DFT results

According to r2SCAN+rVV10, ClF adsorbed on hydroxylated α-cristobalite SiO2(101) with 4.9 single Si–OH groups per nm² (undissociated, 0.61 molecules/nm²) has a length of the shortest adsorbate-to-surface Cl-O bond of 2.25 angstrom, a d_min(H···F) for O-H···F hydrogen bonds donated by the surface of 1.90 angstrom and a largest change in Cl-F bond length on adsorption of 0.067 angstrom.